First-principles data

zinc-blende MgSe in F-43m | SevenNet-0+D3(BJ) (machine-learned potential) | cell volume per atom: 25.9 Å^3/atom
BN in P-6m2, isolated sheet, 1 ML | r2SCAN | electron affinity (EA): 0.80 eV [measured: BN (cubic, F-43m): electron affinity = -0.3 eV]
GaAl2Sb2As in Imm2, (100) face, 6.4 Å slab | PBE | γ_surf: 0.56 J m⁻²
Pd4AuAgSn4 in Pm, substitutional Sb on the Sn site (site 3 of 4), 25% Sb-doped | PBE | N(E) within ~0.4 eV of EF: 0.330 states/eV per atom